oxalic-acid wet-etch step that breaks the Zn-O bond of Zn(OH)(H2O)2-OIn(OH)2(H2O) in water (cluster model of an IGZO- or ITO-type oxide of In, Ga, Zn or Sn), 3 additional explicit waters, etchant concentration 1 mol/L, via initial coordination of the entering group to the metal / LC-ωPBE-D3(BJ)/SMD//B3LYP-D4 (remark: this method missed its lab check; includes the metal's uptake of water; the metal may hold too few waters; forms with a further bridge, which can be much lower, were left out) / G_rel of the product complex (25 °C, reference: infinitely separated reactants) -84.4 kJ mol⁻¹
Al3Sc in Pm-3m, randomly placed Zr atoms on Sc sites, 12.0 per 100 lattice sites, or 48% of the Sc sites, atoms at rest, averaged over directions / PBEsol + Kubo-Greenwood (remark: the extrapolation to zero broadening is over 20% unsure) / residual (zero-temperature) resistivity 10.1 μΩ-cm / specific residual resistivity of the defects ρ0/c 0.84 μΩ cm per % of sites
MoP in P-6m2, V migration by the vacancy mechanism, on Mo's site, paired with a vacancy of Mo / optB86b-vdW on r2SCAN geometries (remark: the same calculation in r2SCAN missed its lab check) / diffusion activation energy at constant vacancy concentration 3.95 eV
bare MgO (100) substrate, Sn atom (bonded to 4 N, and to O of the surface) of intact adsorbed Sn(NMe2)4, areal coverage of 0.71 per square nanometer / r2SCAN ΔSCF on r2SCAN+rVV10 geometries (remark: not checked against measurements) / Sn 3d5/2 XPS shift relative to Sn bonded to 4 N in tetrakis(dimethylamido)tin vapor -0.50 eV / initial-state part of the Sn 3d5/2 shift (relative to Sn bonded to 4 N in gaseous Sn(NMe2)4) 0.40 eV / final-state (screening) part of the Sn 3d5/2 shift (relative to Sn bonded to 4 N in gaseous Sn(NMe2)4) -0.90 eV
Au_3 cluster on α-cristobalite SiO2(101) (2.4 OSiMe3/nm², 2.4 OH/nm²), unreacted adsorbed state / DFT-PBEsol (remark: the same calculation in r2SCAN+rVV10 missed its lab check; may include a change of the surface itself; an atom lies within the surface; the two forms lie at unlike depths, so it's no preference of shape; the flat form isn't level) / heaped or upright minus flat-lying energy difference -0.12 eV
the reaction Si2H6* → 2 SiH3* on Ni/Si-terminated NiSi(111) precovered with 1.7 CH2CHCH2 per nm², 1.16 nm² cell / rev-vdW-DF2 (remark: this method missed its lab check on clean surfaces' barriers; the saddle has no imaginary mode on a rigid slab; the surface itself rearranges; an earlier saddle may be higher; it binds differently on the clean surface) / ΔΔE_TS (covered − clean, each vs. gas phase) -0.46 eV
(100)-oriented Si0.5Ge0.5 with a 2×1 surface whose dimer atoms each carry one H, etch step (*Ge)(*Si)SiF2 + HF(g) + H2O(g) → (*Ge)SiF3 + *SiH + H2O(g) (HF breaking the Si-Si back bond, with H2O as the proton's relay; once the site has reacted with 1 HF), Si with initial-state bonds to F at 1.60 and 1.61 Å, to Si at 2.35 Å and to Ge at 2.39 Å, 2.35 Å bond cleaving, in a 1.22 nm² cell / transition-state theory on HSE06-D3(BJ)//r2SCAN+rVV10 with a ωB97M-V cluster correction (remark: r2SCAN+rVV10 missed its lab check on barriers; a lower path may exist; one random arrangement of the alloy) / log10 of the forward rate constant (s⁻¹) at 25 °C, starting from the adsorbed reactant -11.7 / log10 of the forward rate constant (s⁻¹) at 250 °C, starting from the adsorbed reactant -2.1 / log10 of the forward rate constant (s⁻¹) at 600 °C, starting from the adsorbed reactant 2.9
hydroxylated m-HfO2(-111) surface with terminal OH, bridging OH and H2O coverages of 2.3, 2.3 and 2.3 nm⁻², Zr atom (in C8H26N4Zr; bonded to 4 N, and to O of the surface) of reacted Zr(NMe2)4 (turned into C8H26N4Zr (with H2 from the slab, on O)), areal coverage of 0.76 per square nanometer / r2SCAN on r2SCAN+rVV10 geometries (remark: other products may be lower) / ground-state partial charge on Zr from Bader analysis 2.43 e / Bader atomic charge q(Zr) in the core-hole final state, hole charge counted 2.37 e / extra electrons in the adsorbate's Bader volumes with the core hole relative to the ground state (overestimate of charge transfer) 0.27
Cl on O's site in amorphous In-Ga-Zn oxide (In:Ga:Zn = 1:1:2) / DFT-r2SCAN (remark: a learned potential made the glass; not checked against measurements; the sites that gave a value needn't be typical) / standard deviation over sites of the Fermi level, counted upwards from the conduction band minimum, at which the ion takes two electrons and parts into a neutral O vacancy and a distant ion (charge +1) 0.21 eV
decomposition of surface-bound N2H4 to surface-bound NH2NH and H on Ru(0001) with 2.9 coadsorbed CH2CHCH2 per nm², supercell area of 1.02 nm² / optB88-vdW//rev-vdW-DF2 (remark: the same calculation in rev-vdW-DF2 missed its lab check on clean surfaces' barriers) / activation energy (Ea) relative to the adsorbed reactant state 0.77 eV / reverse Ea relative to isolated adsorbed products 1.59 eV / ΔΔE_TS (covered − clean, each vs. gas phase) 0.44 eV
ferroelectric SrBi2Ta2O9, Er substituting for Ta (Er_{Ta}), atoms exchanged with reservoirs of the pure elements / r2SCAN with HSE06 band edges (remark: the guest's 4f shell is frozen; not checked against measurements) / midgap formation energy 2.05 eV / equilibrium charge state for a mid-gap Fermi level -2 e
diffusion of N toward the bulk at the stepped Rh(211) surface, θ_N = 5.6 nm⁻² (4 atoms/cell), least-bound adatom, IS: lowest on-surface minimum, FS: lowest subsurface minimum at depth ≤ 2.15 Å, rest of the adlayer still adsorbed / BEEF-vdW on rescaled rev-vdW-DF2 geometries (remark: not checked against measurements; metastable, as a structure with two adatoms bonded lies lower) / overall activation energy (no ZPE) 0.87 eV
cubic CaF2, O substituting for F paired with Na substituting for Ca (O_{F}–Na_{Ca}), charge +2, atom: Na with 5 F at 2.12 to 2.56 Å and 1 O at 2.27 Å, part of the defect / r2SCAN ΔSCF (remark: such values missed their lab check, which had only other elements; HSE06 may give another structure) / Na 1s core-level binding energy shift relative to substitutional Na on the Ca site in charge state -1 1.56 eV / Na 1s initial-state CLS vs. Na_Ca (q = -1) 1.78 eV / core-hole screening contribution to the Na 1s binding-energy shift with respect to substitutional Na_Ca with charge -1 -0.22 eV
amorphous InZnO_x (In/Zn = 1/1), O atom (bonded to 3 In at 2.10 to 2.16 Å), quenched structure 6, no defects / r2SCAN with semicore states (remark: such values missed their lab check; a learned potential made the glass) / ¹⁷O C_Q 2.30 MHz
β-Mo2N (001), clean surface, etch step CF4(g) → CF3 (on 3 Mo) + F (on 1 Mo) (CF4 breaking its C-F bond), 1.44 nm² supercell / rev-vdW-DF2//r2SCAN+rVV10 (remark: not checked against measurements; its electronic state is in doubt; r2SCAN+rVV10's magnetism here may be an artefact; the surface is metastable, as it has a lower form) / intrinsic activation energy (relative to the adsorbed reactant) 0.85 eV / ETS − E_separated reactants 0.70 eV / reverse activation barrier, Ea,rev 3.04 eV / effective barrier, defined as the largest rise from any state to a later state 0.85 eV
rocksalt PbSe, Ge substituting for Pb (Ge_{Pb}), dopant-favourable growth limit, (Δμ_Ge, Δμ_Pb) = (0, -0.84) eV with respect to the elements / r2SCAN+rVV10 with HSE06 band edges (remark: not checked against measurements) / charge-state 0 formation energy (EF at the VB maximum) 0.40 eV / midgap formation energy 0.40 eV